Calculated properties

formula, space group, case, functional, remark, result
free-standing (01-11) film of 6 cation layers cut from hexagonal (P-3m1) La2O3, -, "indexed on a 3.9 × 3.9 × 6.1 Å cell, 2×1 cell, with 3 NH3 taken up on each face per 55 Å² cell", r2SCAN+rVV10, not checked against measurements, "surface energy (mean of both faces, relative to the crystal and free NH3 at 0 K) 0.27 J/m²; energy referenced to the bulk hexagonal (P-3m1) phase and gaseous NH3 at 0 K 78.0 meV per cation; binding energy per adsorbed NH3 relative to the pristine film (negative for favorable binding) -0.749 eV"
Ta4N3, I4/mmm, "aluminum interstitial (Al_i), vacancy-ordered rock-salt structure", r2SCAN, -, q_Bader(Al) 0.86 e; atomic magnetic moment of aluminum 0 Bohr magnetons; V_rel 14.3 Å3; nearest Al–Ta separation 2.35 Å
amorphous Ga-Zn mixed oxide with a molar Ga-to-Zn ratio of 1:2, -, nearest metal to an H on metal at an O vacancy holding two H (charge +2), LAK on r2SCAN geometries, such values missed their lab check; a learned potential made the glass, "⁷¹Ga nuclear quadrupole coupling constant C_Q (mean absolute value, 4 sites with Ga in that position) 16.7 MHz; smallest magnitude of the ⁷¹Ga quadrupole coupling constant C_Q over 4 sites where the metal is Ga 11.7 MHz; maximum magnitude of C_Q(⁷¹Ga) over 4 such Ga sites 19.5 MHz; standard deviation (1σ) of the magnitude of the ⁷¹Ga quadrupolar coupling constant C_Q over 4 sites where that atom is Ga 3.5 MHz"
amorphous Ga-Zn mixed oxide with a molar Ga-to-Zn ratio of 1:1, -, "O atom (bonded to 2 Ga and 1 Zn; 2.61 Å from the defect) at an O vacancy (charge 0; the missing O was bonded to 2 Ga and 1 Zn; nearest metals Ga at 1.2 Å, Ga at 1.7 Å, Zn at 2.7 Å, Ga at 3.1 Å and Zn at 3.3 Å)", HSE06 on r2SCAN geometries, such values missed their lab check; a learned potential made the glass, C_Q (e²qQ/h) of ¹⁷O 4.35 MHz
amorphous Ga-Zn mixed oxide with a molar Ga-to-Zn ratio of 2:1, -, "Zn atom (bonded to 5 O; to 4 O without the defect; 2.36 Å from the defect) at interstitial H (charge +1; as a hydroxyl; nearest metals Zn at 2.4 Å, Ga at 2.4 Å, Ga at 2.5 Å, Zn at 2.6 Å and Ga at 2.7 Å)", LAK on r2SCAN geometries, such values missed their lab check; a learned potential made the glass, ⁶⁷Zn C_Q -14.7 MHz
RhAl, Pm-3m, tantalum atom occupying a rhodium lattice site (Ta_Rh), PBEsol on r2SCAN geometries, -, atomic magnetic moment of tantalum 0 Bohr magnetons
"unsupported w-ZnO(0001) film (P6_3mc, 6 cation layers)", -, "2×2 cell, with 1 × (O²⁻ added on the positive face and O²⁻ taken off on the negative face) per 36 Å² cell", r2SCAN on r2SCAN+rVV10 geometries, "not checked against measurements; unsure, as the film's gap is nearly or fully closed in r2SCAN+rVV10; the bare film is only metastable", "energy change ΔE on adding charges to the faces of the bare film, per pair (negative if exothermic) -1.183 eV"
baddeleyite-type HfO2, -, "defect pair of a carbon atom occupying an oxygen lattice site and a lanthanum atom occupying a hafnium lattice site (C_O–La_Hf), on the O site with 3 Hf neighbours at a mean 2.08 Å, net spin 1 μB at charge +2 and 2 μB at charge +1, in a metastable form at charge +2", HSE06, "it has rearranged away from the named sites; one charge is never the lowest (negative U); such barriers missed their lab check, and real ones can be far lower", "classical electron trapping barrier from configuration-coordinate potential energy curves, defect charge +2 before capture 0.58 eV; Marcus activation energy for electron capture by the defect in charge state +2 0.65 eV"
W, Im-3m, "Ir substituting for W at a ⟨100⟩ edge dislocation, Burgers vector ⟨100⟩, line along ⟨011⟩, glide plane (011), one defect per 8.9 Å of line", PBEsol, -, "distance between Ir and its closest neighboring atom at the core 2.56 Å; Löwdin charge on Ir at the dislocation core 0.30 e; core-centre distance of the minimum-energy site 1.7 Å; excess Voronoi volume of the lowest-energy site, evaluated in the undecorated dislocation core -5.7 %"
HfSiO4, I41/amd, "defect pair of a phosphorus atom occupying a silicon lattice site and a phosphorus atom occupying a silicon lattice site (P_Si–P_Si), charge -1, spin 1/2, about C1 symmetry, nucleus: P with 4 O at 1.68 to 1.74 Å and 1 P at 2.23 Å, part of the defect and with the most spin", DD-PBE0 on HSE06 geometries, this charge is never the stable one; the isotropic part lacks core polarization, A_iso(³¹P) 2833 MHz; axial hyperfine parameter b of phosphorus-31 (with A∥ = a + 2b) 128 MHz
"AlN(10-10), with one NH2 on each top Al and one H on each top N", -, "band of the antisymmetric Hf-N stretch of NH2 bonded to Hf (2 modes per cell) at the reacting site before the step N-H* + N-Hf(NH2)3* → (N)2Hf(NH2)2* + NH3 (earlier: HfCl4 binds at N-H and loses Cl as HCl, then NH3 replaces the grafted group's Cl with NH2, releasing HCl (three times)), 0.9 nm² cell", r2SCAN+rVV10, "less sure, as it couples to atoms that were held", mean harmonic wavenumber weighted by IR intensity 538 cm⁻¹; harmonic frequency with H replaced by D 448 cm⁻¹
Nb3Al, Pm-3n, "free-standing 1.5 nm thick (100) film, 11 atomic layers, both faces Al/Nb-terminated, 300 K, current along the less conductive in-plane <100> axis", r2SCAN, "not checked against measurements; magnetic here, unlike the bulk, perhaps spuriously; functionals differ widely on its moments", Sharvin conductance per unit width with EF shifted by -0.2 eV 8.02 G₀/nm; Sharvin conductance per unit width with EF shifted by -0.1 eV 7.09 G₀/nm; Sharvin conductance per unit width with EF shifted by +0.1 eV 6.53 G₀/nm; Sharvin conductance per unit width with EF shifted by +0.2 eV 6.49 G₀/nm